Computed values

* Fe<sub>4</sub>Ni<sub>5</sub>Zn [No. 123]: r²SCAN rigidity modulus 82 GPa, E 215 GPa
* 1T-PtS<sub>2</sub>: rev-vdW-DF2 density 7.86 g/cm3, decomposition energy ΔE<sub>d</sub> (compound minus competing phases) -103 meV/atom [measured: density = 7.66 g/cm³ (hexagonal, powder)]
* Na<sub>2</sub>SO<sub>4</sub> [No. 62]: r2SCAN+rVV10 density 2.79 g/cm3, decomposition energy ΔE<sub>d</sub> (compound minus competing phases) -142 meV/atom, cohesive energy (E<sub>coh</sub>) 4.40 eV atom⁻¹ [measured: Na2SO4 (Fddd): cohesive energy = 2877.2 kJ/mol, or 4.26 eV per atom (enthalpy of atomisation at 298 K); Na2SO4 (thenardite, Fddd): density = 2.7 g/cm³]
* B20 RuGe [P213]: HSE06 with spin-orbit coupling where it matters, over all directions m<sub>e</sub>* 2.13 mₑ
* Tm<sub>2</sub>SnTe [No. 166], temperature: 300, mass of: Tm, mass: 123.2: Boltzmann equation in r2SCAN+rVV10, with Tm's mass set to 123.2 mean relative phonon linewidth at 300 K (BTE, r2SCAN, one element's mass changed) 0.63 %, relative coherence contribution to the lattice thermal conductivity at 300 K (BTE, r2SCAN, one element's mass changed) 0.80 %, relative weight of four-phonon processes in the scattering of heat-conducting phonons at 300 K after changing the mass of one atomic species (r2SCAN Boltzmann transport) 12.7 %, phonon MFP at 50% κ<sub>L</sub> accumulation at 300 K from the r2SCAN BTE with the atomic mass of one element modified 30.2 nm
* RbSnS3 [P-1], start: r²SCAN, carriers: electrons: G₀W₀@r2SCAN, with spin-orbit coupling where it matters, averaged at 300 K, over all directions average electron effective mass (G0W0) 0.74 mₑ
* Nd2IrAg [P21/m]: r²SCAN formation energy from the elements -0.56 eV atom⁻¹
* Ca<sub>2</sub>P<sub>6</sub>O<sub>17</sub> [No. 4]: r²SCAN density 2.84 g/cm3, decomposition energy ΔE<sub>d</sub> (compound minus competing phases) 13 meV/atom, cohesive energy (E<sub>coh</sub>) 5.46 eV atom⁻¹